Simulation summary

We ran the Bethe-Salpeter equation for an X-ray absorption spectrum (on r²SCAN's bands) on (NO)(BF4) (P212121) (element: N) and found that its cross-section at the first peak of the N K edge by the Bethe-Salpeter equation is 17.28 Mb. When GaO(NO3) (Pca21, #29) is calculated with the Bethe-Salpeter equation for an X-ray absorption spectrum (on r²SCAN's bands), the cross-section at the first peak of the N K edge by the Bethe-Salpeter equation is 7.16 Mb.